Calculated properties

We ran r²SCAN with HSE06 band edges on S vacancy in GeSiS4 in I-4 (in the growth that favours it most) and found that its defect formation enthalpy with the Fermi energy at midgap is 1.40 eV.